According to r2SCAN+rVV10, CoSi<sub>2</sub>(111)/RbLuO<sub>2</sub>(10-14) (remark: this method failed a lab check: work of separation) has a work of separation of 1.11 J/m².
At the HSE06+SOC level, the junction between InAs<sub>1−x</sub>Sb<sub>x</sub> (x = 0.9375) and Hg<sub>x</sub>Mg<sub>1−x</sub>Te (x = 0.25), pseudomorphic on Hg<sub>0.25</sub>Mg<sub>0.75</sub>Te(110) (remark: a layer has next to no gap) shows a hole barrier from the first layer into the second of 1.143 eV, a calculated first layer's gap of 0.016 eV and a calculated second layer's gap of 1.845 eV.
At the r2SCAN+rVV10 level, PdCoO<sub>2</sub>(01-12)/TiSe<sub>2</sub>(0001) shows a work of separation of 0.74 J/m², a shortest distance across of 2.56 Å and a contact potential of -0.50 eV.
At the HSE06 level, La in place of Si at the interface of SiO2 on Si(001), abrupt model (1.69×10¹⁴ per cm²) (remark: includes band bending; a lone dopant may differ; an idealized interface; this method failed its lab check) shows a potential step from the dopant (rise of SiO2's bands against Si's) of 1.51 eV.
At the r2SCAN+rVV10 level, Pnma TiSi(001) on P-3m1 CaMg2As2(0001) shows a shortest distance across of 2.57 Å and an interface dipole of 0.82 eV.
At the r2SCAN+rVV10 with HSE06 band edges level, the Pb(111)/single-layer MoS<sub>2</sub> contact (remark: this method failed a lab check: a barrier's change between two contacts, against spectra) shows an electron barrier of 0.297 eV and a hole barrier of 1.781 eV.
According to r2SCAN with HSE06 band edges, the TaPd<sub>3</sub>–InGaAs<sub>2</sub>(001) interface (remark: this method failed its lab check) has an electron barrier of 0.08 eV and a hole barrier of 0.44 eV.
At the r2SCAN with hybrid band edges level, Si covered by Sr<sub>0.7</sub>Hf<sub>0.3</sub>O<sub>1.3</sub> (remark: a learned potential made the glass; this method failed its lab check) shows an electron barrier of 1.361 eV and a hole barrier of 2.845 eV.
According to r2SCAN+rVV10, the interface between Au(001) and HfO<sub>2</sub>(001) (baddeleyite structure) (remark: this method failed a lab check: a work of adhesion's change between two substrates) has a work of separation of 0.82 J/m², a work of adhesion (at most twice the metal's surface energy) of 0.82 J/m² and a contact angle of 114 degrees.
According to r2SCAN+rVV10, Au(110)/LaScO<sub>3</sub>(001) has a shortest distance across of 2.15 Å and an interface dipole of 0.81 eV.
According to r2SCAN+rVV10 with HSE06 band edges, Fm-3m PrH2(110) on I-42m Zr3GeO8(101) (remark: this method failed a lab check: a barrier's change between two metals on one substrate; 4f levels left out) has an electron barrier of 0.97 eV and a hole barrier of 4.75 eV.
At the a dielectric-dependent hybrid+SOC level, the junction between SrSnO<sub>3</sub> and Sr<sub>x</sub>Pb<sub>1−x</sub>HfO<sub>3</sub> (x = 0.5), pseudomorphic on Sr<sub>0.5</sub>Pb<sub>0.5</sub>HfO<sub>3</sub>(001) (remark: this method failed a lab check: barrier for electrons) shows an electron barrier from the first layer into the second of 1.550 eV.
According to r2SCAN with HSE06's opening, the amorphous-SiO<sub>2</sub>/mostly crystalline HfO<sub>2</sub> interface with an oxide layer of Be and Ca in a 75:25 ratio (remark: a learned potential made the glass) has a calculated slab gap of 5.017 eV.
According to r2SCAN with HSE06 band edges, crystalline Ti3MoN4 on amorphous Al2O3 with 7 O/nm² between them (remark: a learned potential made the glass; doubtful) has a hole barrier of 2.518 eV.
According to r2SCAN+rVV10 with HSE06 band edges, a KAgO(110)/TiO<sub>2</sub>(101) [P4<sub>2</sub>/mnm] stack has a valence offset (film less substrate) of -0.44 eV and a conduction offset (film less substrate) of -0.85 eV.
According to r2SCAN+rVV10, a GaS/Sb<sub>2</sub>Te<sub>3</sub> heterobilayer has a binding energy of 13.35 meV/Å², a spacing of 3.612 Å and an interface dipole of 0.001 eV.
According to r2SCAN with HSE06 band edges, the MgEr–AlGaN<sub>2</sub>(10-10) interface (remark: this method failed its lab check; 4f levels left out) has an electron barrier of 1.46 eV and a hole barrier of 2.72 eV.
According to r2SCAN+rVV10 with HSE06 band edges, TiW(110) [bcc (110)] on top of La<sub>2</sub>Hf<sub>2</sub>O<sub>7</sub>(110) (remark: this method failed a lab check: a barrier's change between two metals on one substrate) has an electron barrier of 2.09 eV and a hole barrier of 3.81 eV.
At the r2SCAN+rVV10 with HSE06 band edges level, P63/mmc Hf2S(0001) on C2/c ZnSiO3(010) (remark: this method failed a lab check: a barrier's change between two metals on one substrate) shows an electron barrier of 0.71 eV and a hole barrier of 4.84 eV.
According to r2SCAN+rVV10, CsF(110)/La<sub>2</sub>Hf<sub>2</sub>O<sub>7</sub>(110) has a work of separation of 0.64 J/m², a shortest distance across of 2.09 Å and an interface dipole of -1.41 eV.
At the r2SCAN+rVV10 level, InGaAs<sub>2</sub>(100) [zincblende (110)]/ZnSe(110) shows a work of separation of 1.26 J/m², a shortest distance across of 2.41 Å and an interface dipole of -0.26 eV.
According to r2SCAN+rVV10 with HSE06 band edges, an AgGaTe<sub>2</sub>(101)/trigonal GeO<sub>2</sub>(10-10) stack has a valence offset (film less substrate) of 3.26 eV and a conduction offset (film less substrate) of -1.11 eV.
According to r2SCAN+rVV10 with HSE06 band edges, R-3m Bi3Se4(0001) on Ibam SiSe2(100) (remark: this method failed a lab check: a barrier's change between two metals on one substrate) has an electron barrier of 1.01 eV and a hole barrier of 1.65 eV.
At the r2SCAN+rVV10 level, ZnSnP<sub>2</sub>(110)/CuGaSe<sub>2</sub>(110) shows a work of separation of 1.56 J/m², a shortest distance across of 2.21 Å and an interface dipole of -0.02 eV.
At the r2SCAN with HSE06's opening level, the amorphous-SiO<sub>2</sub>/mostly crystalline HfO<sub>2</sub> interface with an oxide layer of Cs and Ga in a 75:25 ratio (remark: a learned potential made the glass) shows a calculated slab gap of 3.996 eV.
At the r2SCAN+rVV10 level, fcc Co(111)/Rb<sub>2</sub>Se(111) (remark: this method failed a lab check: work of separation) shows a work of separation of 0.41 J/m².
At the r2SCAN level, the Hf<sub>2</sub>Ni–H-terminated diamond(100) interface shows an interface energy of 2.11 J/m².
According to a dielectric-dependent hybrid+SOC, the junction between β-(Al<sub>x</sub>Ga<sub>1−x</sub>)<sub>2</sub>O<sub>3</sub> (x = 0.625) and β-AlGaO<sub>3</sub>, pseudomorphic on β-AlGaO<sub>3</sub>(−201) has an electron barrier from the first layer into the second of -0.213 eV, a calculated first layer's gap of 6.646 eV and a calculated second layer's gap of 6.335 eV.
According to r2SCAN+rVV10, P21/c SrNb2O6(010) on Cc Cu2SiSe3(010) has a work of separation of 0.69 J/m², a shortest distance across of 1.67 Å and an interface dipole of -0.97 eV.
According to HSE06+SOC, the junction between Ge and Si<sub>1−x</sub>Ge<sub>x</sub> (x = 0.4375), pseudomorphic on Si(001) has an electron barrier from the first layer into the second of -0.244 eV, a hole barrier from the first layer into the second of 0.606 eV, a calculated first layer's gap of 0.455 eV and a calculated second layer's gap of 0.816 eV.
According to r2SCAN+rVV10 with HSE06 band edges, a CuAlS<sub>2</sub>(110)/InGaSb<sub>2</sub>(100) [zincblende (110)] stack has a valence offset (film less substrate) of -1.23 eV and a conduction offset (film less substrate) of 1.79 eV.
At the r2SCAN+rVV10 with HSE06 band edges level, Pd(111) on SrHfO3(001) (orthorhombic perovskite structure) shows an electron barrier of 2.59 eV.